Within HSE06 on r2SCAN geometries, an O atom (bonded to 2 Ga and 1 Zn; 3.93 Å from the defect) at an O vacancy holding one H (charge +1; as H on metal; the missing O was bonded to 1 Ga and 3 Zn; nearest metals Zn at 1.8 Å, Zn at 1.9 Å, Zn at 2.6 Å, Ga at 3.0 Å and In at 3.4 Å) in InGaZnO<sub>4</sub> in the amorphous state (remark: such values missed their lab check; a learned potential made the glass) is found to have a nuclear quadrupole coupling constant C_Q of ¹⁷O of 3.64 MHz.